Computed values

We ran scalar-relativistic MP2 on a two-atom system of uncharged Ca and I in free space (ΔE = E_pair − ΣE_atom, lowest electronic state identified) (remark: not checked against measurements) and found that its interaction energy (1.2 Å apart) is 89.95 eV, its interaction energy (1.3 Å apart) is 62.73 eV, its interaction energy (1.4 Å apart) is 44.44 eV, its interaction energy (1.5 Å apart) is 31.35 eV, its interaction energy (1.6 Å apart) is 21.93 eV and its interaction energy (1.8 Å apart) is 9.786 eV.

When the Se + Se system (two neutral atoms in free space) (ΔE = E_pair − ΣE_atom, lowest electronic state identified) is calculated with scalar-relativistic Hartree-Fock (remark: not checked against measurements), the interaction energy (0.25 Å apart) is 11686.9 eV, the interaction energy (0.3 Å apart) is 7533.0 eV, the interaction energy (0.35 Å apart) is 5032.7 eV, the interaction energy (0.4 Å apart) is 3528.8 eV, the interaction energy (0.45 Å apart) is 2517.3 eV and the interaction energy (0.5 Å apart) is 1837.2 eV.